DFT results

Within MS-B86bl, a neutral N monovacancy (VN) in Mg₃AuN (Pm-3m, cubic) (40-atom supercell, referenced to the pure elements) (remark: doubtful: it includes the strain energy of another functional's geometry) is found to have an E_f of 1.00 eV.

Within GGA-PBEsol, Gd substituting for Ba in BaCu3O4 (Cmmm) (1 in 4) is found to have a lattice parameter a of 5.455 Å, a unit cell dimension b of 10.91 Å, a lattice constant c of 3.727 Å, a ⟨dNN⟩ (dopant site, 8-fold coordination) of 2.479 Å and a volume change per atom of -5.776 %.

Within r²SCAN, La2Pd2Au3 (C2/m) is found to have a lattice parameter a of 10.07 Å, a unit cell dimension b of 4.398 Å, a lattice constant c of 7.282 Å, a calculated density of 11.83 g cm⁻³, an average nearest-neighbour interatomic distance of 2.864 Å and an interaxial angle β in the conventional cell of 109.8 °.

A Hg-for-Al substitution (HgAl) in FeCoAl₂ (P4/mmm, tetragonal) (5% Hg-doped, under +2.25% (001) epitaxial strain) was studied in GGA-PBEsol, where its D(E) averaged from about 0.4 eV below to about 0.4 eV above EF equals 0.832 states/eV per atom, its electron spin polarization in an energy window around EF equals -37.07 %, its total spin magnetic moment of the cell equals 5.768 μ_B and its maximum spin magnetic moment on a single atom equals 0.894 μ_B.

Within GGA-PBEsol, a (110)-oriented CaLaInGa surface (F-43m, cubic) (10.7 Å thick) (remark: doubtful) is found to have a D(E) averaged from about 0.2 eV below to about 0.2 eV above EF of 0.712 states/eV per atom.

The (110) surface of Pt3Pd2 (I4/mmm) (5.8 Å film) was studied in N12, where its D(E) averaged from about 0.2 eV below to about 0.2 eV above EF equals 1.998 states/eV per atom.

Within r²SCAN, a neutral Cu monovacancy (VCu) in L21 TiCu₂In (32-atom supercell) is found to have a D(E) averaged from about 0.4 eV below to about 0.4 eV above EF of 0.474 states/eV per atom.

Within GGA-PBEsol, a (010)-oriented LaCu₂F₆ surface (C2/m, monoclinic) (6.1 Å thick) is found to have an E_vac − E_VBM of 5.49 eV.

a (100)-oriented V₅Al₃ surface (I4/mmm, tetragonal) (5.5 Å thick) was studied in GGA-PBEsol, where its surface energy per unit area equals 2.18 J/m2.

A Tl-for-Al substitution (TlAl) in SrNiAl₂ (Cmcm, orthorhombic) (1 in every 16 substituted) was studied in HSE, where its energy of substitution equals 0.71 eV.

Within GGA-PBEsol, BaSr₃Sn₂O₈ (Cm, monoclinic) is found to have an electron band mass of 0.40 m_0.

The (100) surface of Ti2WB2 (P4/mbm) (9.0 Å film) was studied in r²SCAN, where its D(E) averaged from about 0.2 eV below to about 0.2 eV above EF equals 0.545 states/eV per atom.

HfTiCr₆C₄N₄ (P-1, triclinic) was studied in SevenNet-l3i5 (machine-learned potential), where its θD from the mean sound velocity equals 494.7 K.

Within GGA-PBEsol, PbSn₂ZnS₄ (P1, triclinic) is found to have a lattice parameter a of 3.971 Å, a unit cell dimension b of 6.581 Å, a lattice constant c of 7.800 Å, a calculated density of 5.524 g cm⁻³, an average nearest-neighbour interatomic distance of 2.484 Å and an average distance from S to the nearest atom of 2.398 Å.

Within MACE-MPA-0 (machine-learned potential), an Al-for-Sn substitution (AlSn) in HfPd₉Sn₂ (P4/mmm, tetragonal) (1 in every 4 substituted) is found to have an energy of substitution of -0.42 eV.

A Te-for-Cu substitution (TeCu) in stannite copper cadmium tin sulfide (I-42m, tetragonal) (1 in every 8 substituted) was studied in r²SCAN (remark: doubtful: the moment doesn't fit the electron count, so bands are partly filled on this k-mesh), where its theoretical highest occupied to lowest unoccupied eigenvalue gap equals 0.000 eV.

Within LAK, a (11-20)-oriented Rb₂MgFeH₆ surface (P-3m1, trigonal) (9.0 Å thick) is found to have a CBM depth below vacuum of 1.87 eV.

H₂MnPCO₆ (C2/m, monoclinic) was studied in r²SCAN, where its maximum spin magnetic moment on a single atom equals 4.423 μ_B.

Within MVS, a (101)-oriented Mg₃Au₂Zn surface (P4/mmm, tetragonal) (9.4 Å thick) is found to have a D(E) averaged from about 0.2 eV below to about 0.2 eV above EF of 0.354 states/eV per atom.

Within DFT-LDA, a neutral S antisite on the Se site (SSe) (site 2 of 6) in NbMo₃S₂Se₆ (Cm, monoclinic) (24-atom supercell, referenced to the pure elements) (remark: doubtful: it includes the strain energy of another functional's geometry) is found to have an E_f of -0.69 eV.

Ti₁₇MoSi₆C₆ (Amm2, orthorhombic) was studied in r²SCAN, where its lattice parameter a equals 8.184 Å, its unit cell dimension b equals 9.499 Å and its lattice constant c equals 10.38 Å.

Y₄Ge₂N (I4/mmm, tetragonal) was studied in TM, where its theoretical band gap Eg equals 0.00 eV.

Within MS1, a (10-10)-oriented CaCuAs surface (P-62m, hexagonal) (17.5 Å thick) (remark: doubtful) is found to have a work function of 2.26 eV.

Within r2SCAN+SOC, an In-for-Si substitution (InSi) in LuAuSi (P-6m2, hexagonal) (1 in every 8 substituted) (remark: doubtful: it includes the strain energy of another functional's geometry) is found to have an energy of substitution of 0.43 eV.